Computed values

Ba3SeO6 (R-3) by r2SCAN → formation energy -2.2 eV/atom
Sr3NiZn2 (Pnma) by r2SCAN (remark: the magnetic order is undecided) → largest atomic moment 0.07 μB, magnetisation 0.02 T, size of the spin polarisation at Fermi level 2 %
BaCa2Sn2O7 (Cmc21) by HSE06 → computed band gap 3.7 eV
In31TaS32 (Cm) by r2SCAN → volume 24 Å³/atom
Zr4TiSiSb2 (I4/mcm) by r2SCAN → formation energy -0.9 eV/atom
HgIn4Se3 (P1), spin-unpolarized by r²SCAN+rVV10 → formation energy -0.4 eV/atom
Ti2ZnN (Cmcm) by r2SCAN → density 5.77 g/cm³, energy above competing phases -8 meV/atom, cohesive energy 5.08 eV/atom, states at Fermi level 0.52 per eV per atom
ErPt5 (11-21) (P6/mmm) by r2SCAN → work function 5.0 eV
RbK3Li12Si4O16 (I4/m) by r2SCAN → shear modulus 42 GPa, Young's modulus 105 GPa
Ti2CuIn (100) (P4/mmm) by r²SCAN+rVV10 → surface energy 1.9 J/m2
BiInTe3 (P2_1/m), O_i by the study of a defect (r²SCAN+rVV10, against HSE06's band edges) → defect's formation energy in mid-gap, under the growth that favours it 0.96 eV, interstitial's formation energy in mid-gap, from its element -1.53 eV
BTe (R-3m) by rev-vdW-DF2 → net magnetic moment 0.0 μB/atom